Computed values

| Crystal | Space group | Case | Functional | Result |
|---|---|---|---|---|
| Fe3Al13 | R3c | (31-42) surface, no spin | r²SCAN | specific surface energy 1.51 J/m² |
| Sc<sub>5</sub>Se<sub>6</sub> | #12 | - | r²SCAN | 300 K resistivity of 8-nm-wide square nanowires from r2SCAN, corrected for spin-orbit interaction where applicable 50.1 μΩ·cm; electron momentum relaxation time at 300 K (Drude model) 9.1 fs; r2SCAN Ziman electron-phonon resistivity at 77 K, SOC-corrected where applicable 4.94 μΩ·cm; plasma energy ħω_p (r2SCAN) 3.91 eV; (1/ρ)(dρ/dT) of the phonon-limited resistivity at 300 K in r2SCAN with any SOC correction 0.368 % per K; resistivity anisotropy ρ<sub>max</sub>/ρ<sub>min</sub> (r2SCAN, with any spin-orbit correction) 1.46 |
| W<sub>3</sub>Mo | #225 | - | Ziman's formula (on r2SCAN's electron-phonon coupling, with PBEsol's spin-orbit correction) | (1/ρ)(dρ/dT) of the phonon-limited resistivity at 300 K in r2SCAN with any SOC correction 0.373 % per K |
| PbS<sub>2</sub> | #166 | - | r2SCAN+rVV10 | G 16 GPa; modulus of elasticity 42 GPa |
| orthorhombic Ca<sub>2</sub>Si | - | (100) slab | r²SCAN | specific surface energy 0.75 J/m² |
| BaCeN2 | P63/mmc | - | a model fitted to full electron-phonon transport (PBEsol, on bands fitted to HSE06's, with spin-orbit coupling) | highest direction-averaged hole power factor (PF), modeled by a fit to full matrix elements 9.3 μW/(cm K²) |
| dimorphite (As<sub>4</sub>S<sub>3</sub>) | - | (101) slab | r2SCAN+rVV10 | specific surface energy 0.15 J/m² |
| Na<sub>2</sub>CN<sub>2</sub> | #139 | - | r²SCAN | calculated density 1.66 g/cm^3; ΔE vs. competing phases 35 meV atom⁻¹; cohesive energy (E<sub>coh</sub>) 4.41 eV atom⁻¹ |